First-principles data

An O atom (bonded to 1 In and 2 Ga; 3.73 Å from the defect) at an O vacancy (charge +2; the missing O was bonded to 1 In and 2 Ga; nearest metals In at 2.2 Å, Ga at 2.4 Å, Ga at 3.2 Å, In at 3.7 Å and Ga at 3.8 Å) in amorphous In-Ga-Zn oxide (In:Ga:Zn = 3:2:1) was studied in HSE06 on r2SCAN geometries (remark: such values missed their lab check; a learned potential made the glass), where its NQCC C_Q for ¹⁷O equals 6.02 MHz.

An O atom (bonded to 1 In, 1 Ga and 1 Zn at 1.84 to 2.15 Å) in amorphous indium gallium zinc oxide with an atomic ratio of In:Ga:Zn = 5:1:6 (pristine structure from quench run 6) was studied in r²SCAN (remark: such values missed their lab check; a learned potential made the glass), where its NQCC C_Q for ¹⁷O equals 3.05 MHz and its asymmetry ηQ of the quadrupole coupling tensor equals 0.31.

An O atom (bonded to 3 Ga at 1.81 to 2.00 Å) in amorphous Ga-Zn oxide (Ga:Zn = 5:1) (defect-free, quenched sample 6) was studied in r²SCAN (remark: such values missed their lab check; a learned potential made the glass), where its NQCC C_Q for ¹⁷O equals 5.05 MHz and its asymmetry ηQ of the quadrupole coupling tensor equals 0.58.

Within HSE06 on r2SCAN geometries, an O atom (bonded to 3 In and 1 Ga; to 2 In and 1 Ga without the defect; 2.58 Å from the defect) at interstitial H (charge -1; as H on metal; nearest metals Ga at 1.8 Å, In at 2.0 Å, In at 2.1 Å, Ga at 3.0 Å and Ga at 3.6 Å) in amorphous In-Ga mixed oxide with a molar In-to-Ga ratio of 1:2 (remark: such values missed their lab check; a learned potential made the glass; usually not the lowest form at this charge) is found to have a NQCC C_Q for ¹⁷O of -2.15 MHz.

Within HSE06 on r2SCAN geometries, an O atom (bonded to 1 Ga and 3 Zn; 3.86 Å from the defect) at an O vacancy holding two H (charge +2; as one H on metal and a hydroxyl; the missing O was bonded to 2 Ga and 1 Zn; nearest metals Ga at 1.8 Å, Zn at 2.2 Å, Ga at 2.9 Å, Zn at 3.1 Å and Ga at 3.2 Å) in amorphous Ga-Zn mixed oxide with a molar Ga-to-Zn ratio of 1:1 (remark: such values missed their lab check; a learned potential made the glass) is found to have a NQCC C_Q for ¹⁷O of -2.67 MHz.

Within r²SCAN, an O atom (bonded to 1 In, 2 Ga and 1 Zn at 1.98 to 2.45 Å) in amorphous indium gallium zinc oxide with an atomic ratio of In:Ga:Zn = 2:3:1 (pristine structure from quench run 6) (remark: such values missed their lab check; a learned potential made the glass) is found to have a NQCC C_Q for ¹⁷O of -1.49 MHz and an asymmetry ηQ of the quadrupole coupling tensor of 0.61.

Within r²SCAN, an O atom (bonded to 1 Ga and 2 Zn at 1.83 to 1.85 Å) in amorphous Ga-Zn mixed oxide with a molar Ga-to-Zn ratio of 1:2 (pristine structure from quench run 7) (remark: such values missed their lab check; a learned potential made the glass) is found to have a NQCC C_Q for ¹⁷O of 5.44 MHz and an asymmetry ηQ of the quadrupole coupling tensor of 0.32.

An O atom (bonded to 2 In and 1 Ga; to 2 In, 1 Ga and 1 Zn without the defect; 2.61 Å from the defect) at an O vacancy holding one H (charge -1; as H on metal; the missing O was bonded to 1 In, 1 Ga and 2 Zn; nearest metals In at 2.0 Å, Zn at 2.0 Å, Zn at 2.1 Å, Ga at 2.2 Å and Zn at 3.4 Å) in amorphous indium gallium zinc oxide with an atomic ratio of In:Ga:Zn = 1:1:2 was studied in r²SCAN (remark: such values missed their lab check; a learned potential made the glass; metals trap two of the electrons, and in HSE06 such forms are almost never as stable as charge +1), where its NQCC C_Q for ¹⁷O equals 4.26 MHz and its asymmetry ηQ of the quadrupole coupling tensor equals 0.38.

Within HSE06 on r2SCAN geometries, an O atom (bonded to 3 Ga; 2.97 Å from the defect) at an O vacancy holding two H (charge 0; as two H on metals; the missing O was bonded to 2 Ga and 2 Zn; nearest metals Zn at 1.7 Å, Ga at 2.0 Å, Ga at 2.2 Å, Zn at 2.4 Å and Zn at 3.5 Å) in amorphous Ga-Zn mixed oxide with a molar Ga-to-Zn ratio of 2:1 (remark: such values missed their lab check; a learned potential made the glass) is found to have a NQCC C_Q for ¹⁷O of 5.52 MHz.

An O atom (bonded to 1 In and 2 Ga; 3.91 Å from the defect) at interstitial H (charge -1; as H on metal; nearest metals Ga at 1.7 Å, Ga at 1.8 Å, Ga at 2.7 Å, Ga at 2.9 Å and Zn at 3.2 Å) in amorphous In-Ga-Zn oxide (In:Ga:Zn = 1:4:1) was studied in r²SCAN (remark: such values missed their lab check; a learned potential made the glass; usually not the lowest form at this charge), where its NQCC C_Q for ¹⁷O equals 4.53 MHz and its asymmetry ηQ of the quadrupole coupling tensor equals 0.16.

An O atom (bonded to 1 Ga and 3 Zn; 2.32 Å from the defect) at interstitial H (charge -1; as H on metal; nearest metals Ga at 1.6 Å, Zn at 2.3 Å, Zn at 2.4 Å, Ga at 2.7 Å and Zn at 3.1 Å) in amorphous indium gallium zinc oxide with an atomic ratio of In:Ga:Zn = 1:3:2 was studied in r²SCAN (remark: such values missed their lab check; a learned potential made the glass; usually not the lowest form at this charge), where its NQCC C_Q for ¹⁷O equals 2.87 MHz and its asymmetry ηQ of the quadrupole coupling tensor equals 0.82.

Within r²SCAN, an O atom (bonded to 3 In and 1 Ga; to 2 In and 1 Ga without the defect; 2.93 Å from the defect) at an O vacancy with one H 2.6 Å away (charge -1; as H on metal; the missing O was bonded to 3 In and 1 Ga; the metals nearest to the vacant site are In at 1.7 Å, Ga at 2.2 Å, In at 2.2 Å, Ga at 2.5 Å and Ga at 3.5 Å) in amorphous In-Ga mixed oxide with a molar In-to-Ga ratio of 2:1 (remark: such values missed their lab check; a learned potential made the glass; metals trap two of the electrons, and in HSE06 such forms are almost never as stable as charge +1) is found to have a NQCC C_Q for ¹⁷O of 3.97 MHz and an asymmetry ηQ of the quadrupole coupling tensor of 0.11.

Within HSE06 on r2SCAN geometries, an O atom (bonded to 2 In and 1 Zn; to 3 In and 1 Zn without the defect; 2.99 Å from the defect) at interstitial H (charge +1; as a hydroxyl; nearest metals Zn at 2.4 Å, In at 2.6 Å, Zn at 2.8 Å, In at 2.9 Å and In at 2.9 Å) in amorphous In-Zn mixed oxide with a molar In-to-Zn ratio of 2:1 (remark: such values missed their lab check; a learned potential made the glass) is found to have a NQCC C_Q for ¹⁷O of 3.70 MHz.

Within HSE06 on r2SCAN geometries, an O atom (bonded to 2 In and 1 Ga at 1.84 to 2.12 Å) in amorphous In-Ga mixed oxide with a molar In-to-Ga ratio of 1:1 (pristine structure from quench run 6) (remark: such values missed their lab check; a learned potential made the glass) is found to have a NQCC C_Q for ¹⁷O of 5.55 MHz.

Within LAK on r2SCAN geometries, an O atom (bonded to 1 In, 2 Ga and 1 Zn; 2.58 Å from the defect) at interstitial H (charge +1; as a hydroxyl; nearest metals Zn at 2.4 Å, Ga at 2.4 Å, Zn at 2.6 Å, In at 2.7 Å and Ga at 2.8 Å) in amorphous indium gallium zinc oxide with an atomic ratio of In:Ga:Zn = 1:1:4 (remark: such values missed their lab check; a learned potential made the glass; includes a lasting rearrangement of the glass) is found to have a NQCC C_Q for ¹⁷O of -2.12 MHz.

Within HSE06 on r2SCAN geometries, an O atom (bonded to 2 In and 3 Zn; 3.96 Å from the defect) at an O vacancy (charge 0; the missing O was bonded to 2 In and 1 Zn; nearest metals Zn at 1.6 Å, In at 1.7 Å, In at 1.8 Å, In at 3.3 Å and Zn at 3.6 Å) in amorphous In-Zn mixed oxide with a molar In-to-Zn ratio of 1:2 (remark: such values missed their lab check; a learned potential made the glass) is found to have a NQCC C_Q for ¹⁷O of 2.10 MHz.